First-principles data

Calculations on Ga₆NiBa (P4/mmm) with DFT-r2SCAN yield an absorption of a small sphere in water (400 to 700 nm) of 12 μm²/μm³ and an absorption of a small sphere in water (700 to 1350 nm) of 5.8 μm²/μm³.
Calculations on Hf₆C₃ON₂ (C2/m) with DFT-r2SCAN yield an absorption of a small sphere in water (400 to 700 nm) of 37 μm²/μm³ and an absorption of a small sphere in water (700 to 1350 nm) of 4.5 μm²/μm³.
With DFT-r2SCAN, we obtain for Ga₁₀NiY₃ (Pmmm) an absorption of a small sphere in water (400 to 700 nm) of 11 μm²/μm³ and an absorption of a small sphere in water (700 to 1350 nm) of 4.2 μm²/μm³.
Calculations on CoPd2Ag (P4/mmm) with DFT-r2SCAN yield an absorption of a small sphere in water (400 to 700 nm) of 18 μm²/μm³ and an absorption of a small sphere in water (700 to 1350 nm) of 3.8 μm²/μm³.
With DFT-r2SCAN, we obtain for CuPd₂Y₂ (Immm) an absorption of a small sphere in water (400 to 700 nm) of 22 μm²/μm³ and an absorption of a small sphere in water (700 to 1350 nm) of 6.5 μm²/μm³.
With DFT-r2SCAN, we obtain for ordered NiSb₀.₅As₁.₅ (Pm) an absorption of a small sphere in water (400 to 700 nm) of 9.4 μm²/μm³ and an absorption of a small sphere in water (700 to 1350 nm) of 3.7 μm²/μm³.
Calculations on SnPt₃Sc₄ (R3̄m) with DFT-r2SCAN yield an absorption of a small sphere in water (400 to 700 nm) of 21 μm²/μm³ and an absorption of a small sphere in water (700 to 1350 nm) of 6.2 μm²/μm³.
Calculations on AlGa₂La₈ (Immm) with DFT-r2SCAN yield an absorption of a small sphere in water (400 to 700 nm) of 15 μm²/μm³ and an absorption of a small sphere in water (700 to 1350 nm) of 3.6 μm²/μm³.
With DFT-r2SCAN, we obtain for Fe₄VY (F4̄3m) an absorption of a small sphere in water (400 to 700 nm) of 15 μm²/μm³ and an absorption of a small sphere in water (700 to 1350 nm) of 3.5 μm²/μm³.
Calculations on Ca2Ni2Zn (C2/c) with DFT-r2SCAN yield an absorption of a small sphere in water (400 to 700 nm) of 21 μm²/μm³ and an absorption of a small sphere in water (700 to 1350 nm) of 5.8 μm²/μm³.
With DFT-r2SCAN, we obtain for Ni₂NdB₂C (I4/mmm) an absorption of a small sphere in water (400 to 700 nm) of 16 μm²/μm³ and an absorption of a small sphere in water (700 to 1350 nm) of 8.2 μm²/μm³.
Calculations on PrNi (Cmcm) with DFT-r2SCAN yield an absorption of a small sphere in water (400 to 700 nm) of 14 μm²/μm³ and an absorption of a small sphere in water (700 to 1350 nm) of 4.8 μm²/μm³.
Calculations on YAg2SnS4 (I-4m2) with DFT-r2SCAN yield an absorption of a small sphere in water (400 to 700 nm) of 6.0 μm²/μm³ and an absorption of a small sphere in water (700 to 1350 nm) of 13 μm²/μm³.
With r2SCAN+rVV10, we obtain for NiAsTe₄ (P2/m) an absorption of a small sphere in water (400 to 700 nm) of 13 μm²/μm³ and an absorption of a small sphere in water (700 to 1350 nm) of 4.8 μm²/μm³.
Calculations on Sc2PtCuGa4 (Amm2) with DFT-r2SCAN yield an absorption of a small sphere in water (400 to 700 nm) of 13 μm²/μm³ and an absorption of a small sphere in water (700 to 1350 nm) of 4.4 μm²/μm³.
Calculations on AuPd₂Y₃ (P4/mmm) with DFT-r2SCAN yield an absorption of a small sphere in water (400 to 700 nm) of 34 μm²/μm³ and an absorption of a small sphere in water (700 to 1350 nm) of 7.0 μm²/μm³.